When a Zr–Ti defect pair (Zr_Al–Ti_Al) in wurtzite aluminum nitride (P63mc) (charge -1, spin 1/2, about Cs symmetry, nucleus: N with 2 Al at 1.80 Å, 1 Ti at 2.05 Å and 1 Zr at 2.09 Å, 2.09 Å from the atom with the most spin) is calculated with DFT-HSE06 (remark: the ground state is unsure), the principal component of A(¹⁴N) with the smallest absolute value is 0.15 MHz, the ¹⁴N A-tensor eigenvalue of intermediate magnitude is -3.01 MHz, the largest-magnitude principal value of the ¹⁴N hyperfine tensor is -3.88 MHz and the core polarisation term of the ¹⁴N isotropic HFCC is -0.32 MHz.
When Cd on Ga's site next to Fe on Ga's site in wurtzite GaN (P63mc) (charge -1, spin 5/2, about Cs symmetry, nucleus: N with 1 Fe at 1.90 Å, 2 Ga at 1.90 Å and 1 Cd at 2.19 Å, 1.9 Å from the atom with the most spin) is calculated with DFT-HSE06, the principal component of A(¹⁴N) with the smallest absolute value is 4.63 MHz, the ¹⁴N A-tensor eigenvalue of intermediate magnitude is 6.00 MHz, the largest-magnitude principal value of the ¹⁴N hyperfine tensor is 7.75 MHz and the core polarisation term of the ¹⁴N isotropic HFCC is -2.09 MHz.